Relaxed structures from a DFT study of these cases:
- the reaction Al* + F* + Hdmae(g) → Al(dmae)* + HF(g) (dmae = 2-dimethylaminoethoxide) at a top Al atom (originally bonded to 3 F and 3 O) on fluorinated α-Al2O3(0001), with 10.2 F per nm²
- the reaction Al(dmae)* + 2 F* → Al vacancy + AlF2(dmae)(g) (dmae = 2-dimethylaminoethoxide) at a top Al atom (originally bonded to 3 F and 3 O) on fluorinated α-Al2O3(0001), with 10.2 F per nm²
- the reaction Al* + 3 F* → Al vacancy + AlF3(g) at a top Al atom (originally bonded to 3 F and 3 O) on fluorinated α-Al2O3(0001), with 10.2 F per nm²
- the reaction Al* + 3 F* + Hdmae(g) → Al vacancy + AlF2(dmae)(g) + HF(g) (dmae = 2-dimethylaminoethoxide) at a top Al atom (originally bonded to 3 F and 3 O) on fluorinated α-Al2O3(0001), with 10.2 F per nm²
- a top Al atom (originally bonded to 3 F and 3 O) carrying 1 dmae (the surface has 1 F fewer; dmae = 2-dimethylaminoethoxide) on fluorinated α-Al2O3(0001), with 10.2 F per nm²

They can include metastable forms and reference structures, such as a clean host or a free molecule. Learned potentials proposed many of the starting structures, and made any amorphous part.

A slab (Al56C4F27H10NO71), relaxed in r2SCAN+rVV10 with the first 42 atoms held:
169
Lattice="12.5758 0 0 -6.2879 10.891 0 0 0 30" pbc="T T F"
F 8.126 1.446 6.001
F 3.639 3.002 6.001
F -0.848 4.56 6
F 7.23 6.113 6.001
F 2.74 7.672 6
F -1.755 9.225 6
F 6.331 10.783 6
Al 0.031 0.167 7.603
Al 8.114 1.724 7.604
Al 3.624 3.28 7.603
Al -0.867 4.836 7.604
Al 7.217 6.391 7.604
Al 2.726 7.947 7.604
Al -1.766 9.503 7.603
F 8.436 0.029 8.319
F 3.944 1.584 8.319
F -0.547 3.14 8.318
F 7.538 4.697 8.318
F 3.046 6.253 8.318
F -1.445 7.808 8.318
F 6.639 9.364 8.318
O 11.106 0.622 8.385
O 1.325 1.072 8.357
O 6.614 2.178 8.385
O 9.409 2.628 8.357
O 2.123 3.734 8.385
O 4.918 4.184 8.357
O -2.368 5.29 8.385
O 0.427 5.74 8.357
O 5.716 6.846 8.385
O -4.065 7.295 8.357
O 1.225 8.402 8.385
O 4.02 8.852 8.357
O -3.267 9.957 8.384
O -0.472 10.407 8.357
Al 5.508 1.033 9.221
Al 1.017 2.589 9.221
Al 9.102 4.145 9.221
Al 4.61 5.701 9.221
Al 0.118 7.257 9.221
Al -4.372 8.813 9.221
Al 3.712 10.369 9.221
Al 2.671 0.476 9.541
Al 10.751 2.032 9.538
Al 6.249 3.584 9.543
Al -2.726 6.694 9.536
Al 5.358 8.247 9.539
Al 0.868 9.805 9.538
Al 1.763 5.132 9.554
O 7.876 3.23 10.449
O 4.303 0.101 10.469
O 6.818 0.516 10.486
O 9.618 0.905 10.476
O -0.204 1.668 10.473
O 2.323 2.081 10.491
O 5.124 2.451 10.471
O 10.415 3.642 10.486
O 0.62 4.009 10.487
O 3.383 4.779 10.465
O 5.912 5.2 10.469
O 8.715 5.573 10.468
O -1.107 6.337 10.469
O 1.42 6.752 10.489
O 4.219 7.127 10.466
O 6.986 7.895 10.457
O -3.06 8.304 10.479
O -0.263 8.682 10.475
O 2.498 9.442 10.467
O 5.019 9.869 10.493
O -4.749 10.243 10.47
Al 0.033 0.016 11.292
Al 8.08 1.577 11.281
Al 3.61 3.123 11.325
Al -0.895 4.691 11.318
Al 7.183 6.234 11.292
Al 2.713 7.777 11.298
Al -1.777 9.339 11.283
Al 5.387 1.038 11.842
Al 0.897 2.605 11.843
Al 8.935 4.189 11.807
Al 4.465 5.69 11.825
Al -0.002 7.236 11.822
Al -4.486 8.797 11.808
Al 3.598 10.357 11.797
O 8.392 0.142 12.641
O 11.199 0.516 12.645
O 3.875 1.667 12.639
O 6.695 2.035 12.642
O 9.163 2.538 12.586
O 4.695 4.055 12.617
O 7.422 4.81 12.623
O 0.2 5.592 12.637
O 5.767 6.743 12.608
O 8.307 7.155 12.621
O 1.286 8.296 12.632
O 6.582 9.479 12.625
O -3.181 9.839 12.605
O 1.077 0.96 12.675
O -0.635 3.201 12.718
O 2.19 3.602 12.655
O -2.303 5.125 12.67
O 2.959 6.359 12.666
O -1.506 7.901 12.661
O 3.805 8.713 12.652
O -0.666 10.272 12.703
Al 10.686 2.105 13.406
Al 2.716 0.541 13.517
Al 5.459 8.329 13.543
Al 0.973 9.895 13.52
Al 6.274 3.666 13.629
Al -2.667 6.761 13.61
Al 1.809 5.192 13.655
Al 8.045 1.618 13.899
Al 3.532 3.099 13.946
Al 7.104 6.229 13.875
Al 2.607 7.771 13.894
Al -1.87 9.303 13.873
Al 6.23 10.858 13.913
Al -0.954 4.639 13.955
F 7.021 0.394 14.71
O 9.69 1.132 14.704
O 2.498 1.908 14.748
F 5.099 2.73 14.711
O 7.68 3.133 14.72
O 5.994 5.142 14.747
F 8.696 5.68 14.656
O 6.798 7.764 14.718
O -2.995 8.218 14.735
O 5.091 9.711 14.699
F -2.223 10.791 14.711
F 0.59 4.27 14.76
O 3.193 4.646 14.777
O -1.317 6.181 14.782
O 1.487 6.687 14.753
F 4.156 7.242 14.823
F -0.329 8.82 14.845
O 2.286 9.316 14.781
O -4.789 10.473 14.848
O 10.537 3.462 14.94
O -0.325 1.364 15.253
Al 3.596 10.329 15.283
Al 4.487 5.542 15.51
Al -0.026 7.104 15.499
Al -4.521 8.749 15.452
Al 8.847 3.964 15.713
Al 1.391 1.147 15.799
Al 10.741 1.94 16.167
F 10.327 0.139 16.834
O 9.152 2.531 16.859
F 8.626 5.048 16.967
F 4.434 5.775 17.134
F -0.034 7.239 17.137
F -4.57 8.89 17.094
H -0.206 4.377 17.197
F 1.773 1.097 17.397
H 0.977 3.077 17.505
C 0.079 3.567 17.865
N -1.051 2.605 17.979
C 9.108 2.675 18.277
H -2.187 4.364 18.276
H 0.001 0.784 18.382
H 8.259 3.293 18.564
H 8.994 1.68 18.718
C 10.405 3.342 18.654
H 0.3 3.987 18.85
C -0.682 1.465 18.874
H 10.99 0.932 19.154
H 10.589 3.367 19.732
H -0.198 1.864 19.768

A slab (Al56C4F27H10NO71), relaxed in r2SCAN+rVV10 with the first 42 atoms held:
169
Lattice="12.5758 0 0 -6.2879 10.891 0 0 0 30" pbc="T T F"
F 8.126 1.446 6.001
F 3.639 3.002 6.001
F -0.848 4.56 6
F 7.23 6.113 6.001
F 2.74 7.672 6
F -1.755 9.225 6
F 6.331 10.783 6
Al 0.031 0.167 7.603
Al 8.114 1.724 7.604
Al 3.624 3.28 7.603
Al -0.867 4.836 7.604
Al 7.217 6.391 7.604
Al 2.726 7.947 7.604
Al -1.766 9.503 7.603
F 8.436 0.029 8.319
F 3.944 1.584 8.319
F -0.547 3.14 8.318
F 7.538 4.697 8.318
F 3.046 6.253 8.318
F -1.445 7.808 8.318
F 6.639 9.364 8.318
O 11.106 0.622 8.385
O 1.325 1.072 8.357
O 6.614 2.178 8.385
O 9.409 2.628 8.357
O 2.123 3.734 8.385
O 4.918 4.184 8.357
O -2.368 5.29 8.385
O 0.427 5.74 8.357
O 5.716 6.846 8.385
O -4.065 7.295 8.357
O 1.225 8.402 8.385
O 4.02 8.852 8.357
O -3.267 9.957 8.384
O -0.472 10.407 8.357
Al 5.508 1.033 9.221
Al 1.017 2.589 9.221
Al 9.102 4.145 9.221
Al 4.61 5.701 9.221
Al 0.118 7.257 9.221
Al -4.372 8.813 9.221
Al 3.712 10.369 9.221
Al 2.671 0.476 9.542
Al 10.747 2.032 9.534
Al 6.253 3.583 9.549
Al 1.766 5.134 9.547
Al -2.729 6.693 9.541
Al 5.358 8.245 9.539
Al 0.867 9.806 9.54
O 4.299 0.106 10.473
O 6.814 0.521 10.496
O 9.613 0.904 10.466
O -0.204 1.674 10.457
O 2.328 2.085 10.488
O 5.13 2.452 10.48
O 7.881 3.225 10.465
O 10.41 3.645 10.483
O 0.628 4.014 10.477
O 3.387 4.777 10.466
O 5.916 5.196 10.477
O 8.712 5.572 10.475
O -1.109 6.339 10.469
O 1.419 6.75 10.483
O 4.221 7.12 10.463
O 6.986 7.89 10.464
O -3.065 8.307 10.486
O -0.271 8.685 10.475
O 2.493 9.439 10.463
O 5.021 9.858 10.477
O -4.754 10.238 10.465
Al 0.025 0.019 11.266
Al 8.092 1.572 11.299
Al 3.615 3.125 11.325
Al -0.89 4.687 11.306
Al 7.185 6.228 11.305
Al 2.711 7.769 11.289
Al -1.783 9.349 11.287
Al 0.907 2.61 11.825
Al 8.947 4.179 11.821
Al 4.468 5.688 11.83
Al -0.016 7.246 11.819
Al -4.498 8.799 11.811
Al 3.582 10.34 11.795
Al 5.398 1.049 11.855
O 8.39 0.154 12.631
O 11.179 0.487 12.581
O 1.08 0.953 12.635
O 9.2 2.526 12.622
O 4.705 4.055 12.631
O 0.198 5.609 12.638
O 5.765 6.736 12.626
O 8.297 7.159 12.638
O 1.273 8.296 12.618
O 3.797 8.693 12.625
O 6.567 9.464 12.636
O -3.205 9.853 12.62
O 3.877 1.673 12.651
O 6.713 2.05 12.673
O -0.634 3.243 12.654
O 2.193 3.606 12.654
O 7.441 4.803 12.659
O -2.311 5.15 12.668
O 2.954 6.355 12.663
O -1.523 7.916 12.667
O -0.675 10.28 12.712
Al 10.777 2.072 13.38
Al 2.691 0.562 13.524
Al 0.99 9.902 13.513
Al 1.811 5.198 13.65
Al -2.684 6.784 13.616
Al 5.42 8.324 13.565
Al 6.305 3.66 13.668
Al 8.078 1.608 13.929
Al 3.553 3.116 13.937
Al -0.96 4.667 13.92
Al 7.101 6.247 13.896
Al 2.595 7.789 13.875
Al -1.887 9.322 13.878
Al 6.161 10.819 13.861
F 6.993 0.396 14.699
F 5.107 2.737 14.732
F 0.574 4.274 14.75
F 8.698 5.698 14.706
O 6.781 7.787 14.74
O -3.037 8.258 14.747
O 2.288 9.328 14.732
O 5.014 9.713 14.702
F -2.269 10.802 14.726
O 9.625 1.089 14.813
O -0.437 1.549 14.771
O 2.503 1.942 14.759
O 7.719 3.105 14.814
O 3.193 4.653 14.779
O 6.008 5.142 14.769
O -1.336 6.195 14.78
O 1.486 6.693 14.753
F 4.154 7.236 14.811
F -0.36 8.814 14.85
O 10.524 3.51 14.906
O -4.903 10.582 14.917
Al 4.491 5.54 15.507
Al -0.036 7.096 15.485
Al -4.565 8.826 15.46
Al 1.156 1.401 15.635
Al 3.565 10.281 15.567
Al 8.894 4.021 15.737
Al 10.781 1.963 15.955
H 0.748 9.521 16.746
O 11.018 0.41 16.787
H 2.506 7.807 16.873
F 9.614 2.731 16.999
F 8.491 4.96 17.037
F 0.698 1.953 17.135
F 4.425 5.822 17.127
F -0.008 7.306 17.118
F -4.62 8.991 17.107
H 7.364 0.269 17.324
N 2.716 9.836 17.436
C 1.258 10.101 17.499
H 4.048 8.193 17.662
C 2.976 8.389 17.66
C 4.789 10.883 18.144
H 5.424 9.994 18.201
H 0.875 9.816 18.483
C 3.358 10.619 18.53
H 9.12 0.681 18.603
H 2.551 8.073 18.616
H 11.525 0.769 18.764
H 3.256 10.087 19.48

A slab (Al56C4F27H10NO71), relaxed in r2SCAN+rVV10 with the first 42 atoms held:
169
Lattice="12.5758 0 0 -6.2879 10.891 0 0 0 30" pbc="T T F"
F 8.126 1.446 6.001
F 3.639 3.002 6.001
F -0.848 4.56 6
F 7.23 6.113 6.001
F 2.74 7.672 6
F -1.755 9.225 6
F 6.331 10.783 6
Al 0.031 0.167 7.603
Al 8.114 1.724 7.604
Al 3.624 3.28 7.603
Al -0.867 4.836 7.604
Al 7.217 6.391 7.604
Al 2.726 7.947 7.604
Al -1.766 9.503 7.603
F 8.436 0.029 8.319
F 3.944 1.584 8.319
F -0.547 3.14 8.318
F 7.538 4.697 8.318
F 3.046 6.253 8.318
F -1.445 7.808 8.318
F 6.639 9.364 8.318
O 11.106 0.622 8.385
O 1.325 1.072 8.357
O 6.614 2.178 8.385
O 9.409 2.628 8.357
O 2.123 3.734 8.385
O 4.918 4.184 8.357
O -2.368 5.29 8.385
O 0.427 5.74 8.357
O 5.716 6.846 8.385
O -4.065 7.295 8.357
O 1.225 8.402 8.385
O 4.02 8.852 8.357
O -3.267 9.957 8.384
O -0.472 10.407 8.357
Al 5.508 1.033 9.221
Al 1.017 2.589 9.221
Al 9.102 4.145 9.221
Al 4.61 5.701 9.221
Al 0.118 7.257 9.221
Al -4.372 8.813 9.221
Al 3.712 10.369 9.221
Al 2.671 0.477 9.54
Al 10.749 2.034 9.534
Al 6.251 3.583 9.55
Al 1.764 5.134 9.55
Al -2.728 6.691 9.542
Al 5.359 8.244 9.536
Al 0.867 9.807 9.541
O 4.298 0.109 10.475
O 6.815 0.522 10.496
O 9.611 0.901 10.461
O -0.203 1.674 10.453
O 2.327 2.085 10.487
O 5.125 2.453 10.483
O 7.878 3.227 10.462
O 10.411 3.645 10.483
O 0.625 4.014 10.478
O 3.386 4.78 10.467
O 5.915 5.196 10.477
O 8.714 5.571 10.476
O -1.109 6.34 10.473
O 1.419 6.753 10.488
O 4.221 7.123 10.468
O 6.989 7.887 10.461
O -3.062 8.309 10.487
O -0.268 8.687 10.48
O 2.495 9.437 10.466
O 5.021 9.852 10.473
O -4.751 10.237 10.458
Al 0.024 0.016 11.254
Al 8.092 1.576 11.291
Al 3.607 3.127 11.326
Al -0.891 4.685 11.318
Al 7.187 6.227 11.304
Al 2.711 7.77 11.296
Al -1.781 9.352 11.288
Al 0.899 2.608 11.828
Al 8.95 4.178 11.824
Al 4.468 5.686 11.829
Al -0.016 7.246 11.825
Al -4.481 8.796 11.805
Al 3.586 10.345 11.783
Al 5.384 1.055 11.856
O 8.388 0.14 12.639
O 11.189 0.479 12.562
O 1.087 0.945 12.622
O 9.198 2.526 12.607
O 2.186 3.613 12.645
O 4.699 4.054 12.635
O 0.198 5.609 12.641
O 5.768 6.732 12.621
O 8.304 7.157 12.637
O 1.276 8.301 12.636
O 3.797 8.702 12.646
O 6.589 9.46 12.619
O -3.205 9.858 12.626
O 3.864 1.675 12.666
O 6.702 2.05 12.674
O -0.633 3.235 12.667
O 7.437 4.8 12.658
O -2.307 5.146 12.677
O 2.956 6.359 12.668
O -1.521 7.92 12.67
O -0.679 10.288 12.71
Al 10.781 2.06 13.41
Al 5.451 8.321 13.534
Al 0.964 9.903 13.523
Al 2.671 0.572 13.555
Al 1.797 5.201 13.649
Al -2.677 6.779 13.628
Al 6.29 3.663 13.674
Al 6.226 10.837 13.835
Al 8.072 1.629 13.907
Al 3.518 3.113 13.936
Al -0.964 4.659 13.945
Al 7.112 6.231 13.898
Al 2.596 7.775 13.891
Al -1.891 9.327 13.873
F 7.017 0.402 14.71
O 9.658 1.128 14.722
F 5.077 2.738 14.748
F 8.701 5.701 14.704
O 6.786 7.776 14.729
O 5.081 9.714 14.668
F -2.257 10.82 14.718
O -0.441 1.46 14.768
O 2.427 1.964 14.758
O 7.71 3.112 14.809
F 0.579 4.274 14.76
O 3.182 4.656 14.774
O 5.997 5.145 14.769
O -1.321 6.207 14.785
O 1.48 6.692 14.759
F 4.148 7.244 14.837
O -3.027 8.262 14.756
F -0.345 8.846 14.84
O 2.279 9.315 14.785
O 10.544 3.491 14.925
O -4.875 10.569 14.942
Al 3.595 10.327 15.275
Al -4.566 8.811 15.448
Al 4.478 5.551 15.501
Al -0.03 7.125 15.504
Al 8.925 3.961 15.748
Al 1.162 1.399 15.811
Al 10.851 1.916 16.035
F 10.422 0.158 16.79
H 4.113 0.759 16.835
O -0.182 2.013 17.015
F 9.542 2.622 16.96
H 3.572 2.979 16.973
F 8.597 4.949 17.035
F 4.381 5.704 17.138
F -0.031 7.349 17.131
F -4.631 8.929 17.108
H 1.958 3.563 17.381
N 2.251 1.441 17.535
H -3.176 10.404 17.628
C 3.433 0.551 17.656
C 2.735 2.848 17.651
C 0.059 2.001 18.425
H 1.033 0.075 18.536
H 3.936 0.753 18.606
C 1.287 1.135 18.625
H 3.069 3.042 18.673
H 0.213 3.027 18.768
H -0.802 1.582 18.947
H 1.749 1.309 19.601

A slab (Al56C4F27H10NO71), relaxed in r2SCAN+rVV10 with the first 42 atoms held:
169
Lattice="12.5758 0 0 -6.2879 10.891 0 0 0 30" pbc="T T F"
F 8.126 1.446 6.001
F 3.639 3.002 6.001
F -0.848 4.56 6
F 7.23 6.113 6.001
F 2.74 7.672 6
F -1.755 9.225 6
F 6.331 10.783 6
Al 0.031 0.167 7.603
Al 8.114 1.724 7.604
Al 3.624 3.28 7.603
Al -0.867 4.836 7.604
Al 7.217 6.391 7.604
Al 2.726 7.947 7.604
Al -1.766 9.503 7.603
F 8.436 0.029 8.319
F 3.944 1.584 8.319
F -0.547 3.14 8.318
F 7.538 4.697 8.318
F 3.046 6.253 8.318
F -1.445 7.808 8.318
F 6.639 9.364 8.318
O 11.106 0.622 8.385
O 1.325 1.072 8.357
O 6.614 2.178 8.385
O 9.409 2.628 8.357
O 2.123 3.734 8.385
O 4.918 4.184 8.357
O -2.368 5.29 8.385
O 0.427 5.74 8.357
O 5.716 6.846 8.385
O -4.065 7.295 8.357
O 1.225 8.402 8.385
O 4.02 8.852 8.357
O -3.267 9.957 8.384
O -0.472 10.407 8.357
Al 5.508 1.033 9.221
Al 1.017 2.589 9.221
Al 9.102 4.145 9.221
Al 4.61 5.701 9.221
Al 0.118 7.257 9.221
Al -4.372 8.813 9.221
Al 3.712 10.369 9.221
Al 2.671 0.477 9.541
Al 10.749 2.033 9.534
Al -2.727 6.692 9.54
Al 5.359 8.244 9.535
Al 0.868 9.808 9.54
Al 6.25 3.582 9.55
Al 1.764 5.134 9.55
O 4.298 0.109 10.477
O 6.815 0.522 10.495
O 9.61 0.901 10.461
O -0.202 1.673 10.456
O 2.327 2.085 10.49
O 5.123 2.453 10.486
O 7.877 3.227 10.46
O 10.412 3.645 10.482
O 0.625 4.013 10.479
O 3.385 4.78 10.468
O 5.914 5.196 10.477
O 8.714 5.571 10.474
O -1.107 6.341 10.469
O 1.42 6.754 10.49
O 4.221 7.122 10.468
O 6.989 7.887 10.459
O -3.061 8.309 10.486
O -0.265 8.688 10.479
O 2.495 9.436 10.467
O 5.021 9.851 10.473
O -4.751 10.237 10.459
Al 0.023 0.015 11.256
Al 8.091 1.576 11.291
Al 3.605 3.128 11.33
Al -0.891 4.686 11.313
Al 7.187 6.228 11.3
Al 2.714 7.77 11.299
Al -1.779 9.351 11.287
Al 0.899 2.605 11.831
Al 8.949 4.179 11.821
Al 4.467 5.686 11.829
Al -0.01 7.248 11.823
Al -4.479 8.797 11.804
Al 3.584 10.345 11.783
Al 5.381 1.056 11.86
O 8.388 0.143 12.639
O 11.187 0.474 12.563
O 1.086 0.943 12.632
O 9.195 2.528 12.602
O 4.695 4.055 12.637
O 0.2 5.609 12.637
O 5.768 6.732 12.618
O 8.305 7.155 12.63
O 1.279 8.305 12.642
O 3.799 8.701 12.645
O 6.588 9.456 12.618
O -3.203 9.859 12.626
O 3.86 1.674 12.675
O 6.699 2.052 12.674
O -0.633 3.229 12.671
O 2.185 3.612 12.651
O 7.435 4.801 12.654
O -2.305 5.148 12.666
O 2.957 6.36 12.672
O -1.514 7.923 12.662
O -0.676 10.29 12.715
Al 10.772 2.055 13.406
Al 5.45 8.315 13.535
Al 0.971 9.908 13.529
Al 2.67 0.567 13.57
Al -2.671 6.781 13.614
Al 6.285 3.665 13.67
Al 1.799 5.205 13.65
Al 6.227 10.822 13.837
Al 8.067 1.635 13.908
Al 3.513 3.11 13.944
Al -0.963 4.661 13.935
Al 7.112 6.231 13.892
Al 2.602 7.784 13.898
Al -1.883 9.331 13.869
F 7.016 0.406 14.712
O 9.65 1.144 14.724
F 5.075 2.74 14.747
F 8.702 5.698 14.694
O 6.791 7.775 14.725
O -3.013 8.254 14.734
O 5.08 9.703 14.671
F -2.261 10.814 14.732
O -0.456 1.422 14.785
O 2.422 1.964 14.777
O 7.703 3.12 14.806
F 0.578 4.283 14.756
O 3.178 4.652 14.786
O 5.996 5.147 14.767
O -1.32 6.207 14.775
O 1.484 6.699 14.76
F 4.152 7.239 14.837
F -0.339 8.845 14.847
O 2.295 9.331 14.793
O 10.534 3.505 14.905
O -4.874 10.559 14.947
Al 3.613 10.354 15.285
Al -4.545 8.798 15.434
Al 4.479 5.546 15.508
Al -0.03 7.122 15.5
Al 8.913 3.984 15.737
Al 1.134 1.411 15.806
Al 10.861 1.983 16.032
F 10.505 0.225 16.778
H 4.012 1.774 16.787
O -0.141 2.315 16.9
F 9.533 2.654 16.952
F 8.607 4.973 17.029
F 4.382 5.709 17.143
F -0.029 7.304 17.134
F -4.507 8.831 17.091
H 3.722 0.083 17.233
H 2.338 3.434 17.257
C 3.559 1.117 17.526
N 2.1 1.369 17.601
H 0.137 4.092 17.934
C 1.862 2.79 18.005
C 0.36 3.028 18.03
H -4.472 10.334 18.409
H 4.009 1.292 18.507
H 0.433 0.519 18.616
C 1.519 0.463 18.63
H -0.105 2.651 18.943
H 2.327 2.988 18.974
H 1.886 0.759 19.617
